Task: estimate the HSE06 result for an O vacancy in amorphous InGaZnO4 (cooled at 3 K/ps) (mean over 3 sites with 2 In + 1 Ga around the O site) (remark: a learned potential made the glass; probably too shallow; leaves out levels buried in the valence band; some of its traps are shallow in r2SCAN, and may ionise in a larger cell).
Answer: occupied defect Kohn–Sham eigenvalue relative to the CBM, charge 0 -1.43 eV

Task: estimate the RPBE on rescaled r2SCAN geometries result for a neutral vacancy on the N sublattice in molybdenum mononitride (MoN) [Pnma, orthorhombic] (N chemical potential set to that of the pure element) (remark: not checked against measurements; the defect's cell may have distorted, which slightly raises its energy).
Answer: ΔEf 1.45 eV

Q: What does PBE0-D3(BJ)//ωB97X-D3(BJ) give for the gas-phase dissociative electron attachment e⁻ + In(vinyl)3 → In(vinyl)2⁻ + C2H3 (remark: not checked against measurements)?
A: The thermochemical onset at 0 K is 1.49 eV.

Task: estimate the a mean-field microkinetic model on optB88-vdW//rev-vdW-DF2 (worse than guessing on published processes) result for CoAl film growth from [Co(acac)2]–AlCl3–H2 thermal ALD cycles on CoAl(110) terminated by both aluminum and cobalt (doses: 10 Pa for 2 s then 100 Pa for 10 s then 100 Pa for 10 s, with 5 s purges, acac: acetylacetonate) (remark: this model missed its lab check; the model has no sink for the precursor's carbon, so any that stays limits growth; no growth of CoAl, with solid Al2O3 favoured; that may be false, as this functional puts deposition too far uphill).
Answer: net growth per cycle (GPC) of Al at 100 °C 0.00 atoms/nm², net growth per cycle (GPC) of Co at 100 °C 0.00 atoms/nm², net growth per cycle (GPC) of Al at 200 °C 0.00 atoms/nm² and net growth per cycle (GPC) of Co at 200 °C 0.00 atoms/nm²